Simulation summary

At the TM level, Sn₃TeSe₈ (space group R-3m, No. 166) shows a density of states within about 0.4 eV of the Fermi level of 0.137 states/eV per atom.

According to r²SCAN, Nb replacing Ti (Nb(Ti)) in intermetallic Ti₃Ir₂Sn₃ (space group P-62m, No. 189) (1 in every 9 substituted) has a density of states within about 0.4 eV of the Fermi level of 0.665 states/eV per atom.

At the r²SCAN+rVV10 level, Ag5Cu4 (space group I4/mmm) shows a density of states within about 0.4 eV of the Fermi level of 0.289 states/eV per atom.

According to GGA-PBEsol, Au replacing Rh (Au(Rh)) in B2 RhMn (1 in every 16 substituted) has a density of states within about 0.4 eV of the Fermi level of 0.753 states/eV per atom, a spin polarisation near the Fermi level of 59.98 %, a net spin moment of the cell of 66.38 μB and a largest spin moment on one atom of 3.522 μB.